At the DFT (r2SCAN) level, YScP2 [P4/mmm] shows an Y 4d projected DOS at the Fermi level (states/eV per Y atom) of 0.089, a Sc 3d projected DOS at the Fermi level (states/eV per Sc atom) of 0.10 and a P 3p projected DOS at the Fermi level (states/eV per P atom) of 0.076.